Simulation summary

| compound | symmetry | case | theory | cubic-to-harmonic force ratio in percent at classical thermal displacements | four-phonon share of heat-carrying phonon scattering in per cent | percentage contribution of tunneling to thermal conductivity |
|---|---|---|---|---|---|---|
| YCuO3 | Pnma | at 300 K | r2SCAN | 16 | 4 | 4 |
| GeVO4 | I4_1md | temp. 300 K | r2SCAN+U | 12 | 4 | 3 |
| Mn2Ge3O8 | C2/m | at 300 K | r2SCAN+U | 13 | 4 | 4 |
| double half-Heusler Ti2Ni2InSb | - | temp. 300 K | r2SCAN | 14 | 3 | 2 |
| silicon monotelluride (SiTe) | Cmc2_1 | temp. 300 K | r2SCAN+rVV10 | 17 | 10 | 0.00 |
| HfTi3O8 | P-1 | temp. 300 K | r2SCAN | 12 | 10 | 23 |
| Sr2NiN2 | I4/mmm | at 300 K | r2SCAN | 19 | 9 | 2 |
| Al2CrS4 | I-4 | temp. 300 K | r2SCAN | 18 | 8 | 2 |
| half-Heusler LuNiBi | F-43m | at 300 K | r2SCAN | 15 | 7 | 1 |
| La2SnS5 | Pbam | temp. 300 K | r2SCAN | 17 | 9 | 9 |
| Zn2SiTe4 | I-42m | at 300 K | r2SCAN+rVV10 | 19 | 9 | 1 |
| Ba2Cu(PO4)2 | C2/m | at 300 K | r2SCAN | 14 | 18 | 6 |
| Ba12FeSi3S20 | Pm | temp. 300 K | r2SCAN+rVV10 | 19 | 6 | 19 |
| AgV2O6 | P-1 | temp. 600 K | r2SCAN | 22 | 14 | 20 |
| spinel ZnGa2O4 | Fd-3m | at 300 K | r2SCAN | 14 | 4 | 3 |
| CsBeCrSe3 | Cmcm | at 600 K | r2SCAN+rVV10 | 29 | 19 | 7 |
| PtTiO4 | I4_1md | temp. 600 K | r2SCAN | 19 | 11 | 12 |
| CdAlSbTe | R3m | temp. 300 K | r2SCAN+rVV10 | 20 | 21 | 0.00 |
| tribarium tungstate (Ba3WO6) | R-3 | temp. 600 K | r2SCAN | 24 | 9 | 29 |
| CoFeS2 | Aem2 | at 300 K | r2SCAN+rVV10 | 20 | 15 | 1 |
| EuBi2O4Cl | P4/mmm | temp. 300 K | r2SCAN | 15 | 10 | 3 |
| double perovskite Sr2CrOsO6 | R-3 | temp. 300 K | r2SCAN+U | 15 | 18 | 10 |
| CaPt3O6 | Cmmm | temp. 600 K | r2SCAN | 18 | 9 | 2 |
| Mg2VF6 | P42/mnm | at 300 K | r2SCAN+U | 19 | 8 | 5 |